First-principles data

| Formula | Symmetry | System | Method | Result |
|---|---|---|---|---|
| Mo3CrN4 | No. 187 | biaxially strained by -0.8% in the (0001) plane | PBEsol | density of states within about 0.2 eV of the Fermi level 0.502 states/eV per atom; energy relative to the unstrained cell 2.700 meV/atom; mean in-plane stress, positive in tension -6.193 GPa |
| SrHfSb2Te2 | P4mm | - | PBE | volume 29 Å³/atom |
| Ga3Al3Sb3Bi2As | No. 8 | external pressure of 6 GPa | LDA | hole mass (harmonic mean over directions) 0.153 m_e |
| ordered Ge0.25Si0.75O2 | No. 5 | - | PBEsol | hole mass (harmonic mean over directions) 2.408 m_e |